Computed values

crystal, case, theory, remark, ⁶⁹Ga isotropic hyperfine coupling [MHz], ⁶⁹Ga anisotropic hyperfine parameter b (A∥ = a + 2b) [MHz]
InP, "Ga_P, charge -1, spin 1/2, about C1 symmetry, nucleus: Ga with 4 In at 2.52 to 2.68 Å, part of the defect and with the most spin", DD-PBE0 on HSE06 geometries, the isotropic part lacks core polarization, -46.6, 80.0